Compound  Space group  Method  Remark  Energy of mixing from Ga2S2Se and Ga2Te2Se in the I41md structure [meV/atom]
Ga$_{4}$SSe$_{2}$Te$_{3}$  Cm, monoclinic  PBEsol  doubtful: the cell and its end members may not have kept one structure  4.854